Calculated properties

According to r2SCAN+rVV10, AlTe [C2/m] (remark: doubtful: it includes the strain energy of another functional's geometry) has an energy of formation of -0.44 eV/atom.
According to HSE06 hybrid DFT, MoCu2Al [P4/mmm] has an energy of formation of -0.01 eV/atom.